Calculated properties

Formula  Space group  System  Functional  Remark  Result
Si  -  lattice vacancy, in its lowest form at each charge  DD-r2SCAN  -  lowest of the three principal elastic dipole components, charge +1, Fermi level pinned to the VBM (positive = lattice dilation) -7.9 eV; intermediate principal component of the defect elastic dipole in charge state +1, Fermi energy at the valence-band maximum, positive for a defect that expands the host -7.9 eV; P$_1$ in the +1 charge state for E$_F$ = E$_v$ (elastic dipole principal values ordered P$_1$ ≥ P$_2$ ≥ P$_3$, positive for dilatation of the crystal) 1.7 eV
β-Si$_3$N$_4$  -  Sb in an interstitial position, in the lowest form on its migration path  r2SCAN  not checked against measurements  lowest of the three principal elastic dipole components, charge +1, Fermi level pinned to the VBM (positive = lattice dilation) 1.8 eV; intermediate principal component of the defect elastic dipole in charge state +1, Fermi energy at the valence-band maximum, positive for a defect that expands the host 17.5 eV; P$_1$ in the +1 charge state for E$_F$ = E$_v$ (elastic dipole principal values ordered P$_1$ ≥ P$_2$ ≥ P$_3$, positive for dilatation of the crystal) 17.5 eV
WC-type TaN  -  Cl substitutional on N  r2SCAN  not checked against measurements  lowest eigenvalue of the elastic dipole tensor (positive for lattice expansion) 18.4 eV; intermediate eigenvalue of the elastic dipole tensor (positive for lattice expansion) 18.4 eV; largest principal value of the elastic dipole tensor (positive for lattice expansion) 21.7 eV
GaN  -  Pb substitutional on Ga, in its lowest form at each charge  r2SCAN  not checked against measurements  lowest of the three principal elastic dipole components, charge -1, Fermi level pinned to the VBM (positive = lattice dilation) 21.0 eV; intermediate principal component of the defect elastic dipole in charge state -1, Fermi energy at the valence-band maximum, positive for a defect that expands the host 21.0 eV; P$_1$ in the -1 charge state for E$_F$ = E$_v$ (elastic dipole principal values ordered P$_1$ ≥ P$_2$ ≥ P$_3$, positive for dilatation of the crystal) 27.4 eV
C  Fd-3m  interstitial B, in its lowest form at each charge  r2SCAN  a doubtful state  P$_{min}$ (q = 0), lowest principal value of the elastic dipole tensor P$_{ij}$ (P > 0 for expansion) 14.6 eV; intermediate principal elastic dipole component, charge 0 (sign convention: positive = expansive) 20.7 eV; largest principal value of the elastic dipole tensor in charge state 0 (positive for lattice expansion) 63.1 eV
low quartz (SiO$_2$)  -  O–O defect pair (O$_{i}$–O$_{i}$), in its lowest form at each charge  HSEsol  not checked against measurements  lowest of the three principal elastic dipole components, charge -2, Fermi level pinned to the VBM (positive = lattice dilation) 0.7 eV; intermediate principal component of the defect elastic dipole in charge state -2, Fermi energy at the valence-band maximum, positive for a defect that expands the host 8.2 eV; P$_1$ in the -2 charge state for E$_F$ = E$_v$ (elastic dipole principal values ordered P$_1$ ≥ P$_2$ ≥ P$_3$, positive for dilatation of the crystal) 12.6 eV
ferroelectric orthorhombic HfO$_2$  -  Zr substitutional on Hf, in its lowest form at each charge  HSE06  the supercell may bias an open shell's anisotropy; not checked against measurements  lowest of the three principal elastic dipole components, charge -1, Fermi level pinned to the VBM (positive = lattice dilation) 1.3 eV; intermediate principal component of the defect elastic dipole in charge state -1, Fermi energy at the valence-band maximum, positive for a defect that expands the host 5.4 eV; P$_1$ in the -1 charge state for E$_F$ = E$_v$ (elastic dipole principal values ordered P$_1$ ≥ P$_2$ ≥ P$_3$, positive for dilatation of the crystal) 7.7 eV
monoclinic ZrO$_2$  -  Pd substitutional on Zr, in its lowest form at each charge  DD-r2SCAN  not checked against measurements  lowest of the three principal elastic dipole components, charge -2, Fermi level pinned to the VBM (positive = lattice dilation) -1.0 eV; intermediate principal component of the defect elastic dipole in charge state -2, Fermi energy at the valence-band maximum, positive for a defect that expands the host 7.7 eV; P$_1$ in the -2 charge state for E$_F$ = E$_v$ (elastic dipole principal values ordered P$_1$ ≥ P$_2$ ≥ P$_3$, positive for dilatation of the crystal) 12.4 eV